Hf2Si2PI [P4mm] (+1% axial strain in the [001] direction) was studied in PBEsol, where its volume equals 19 A^3/atom.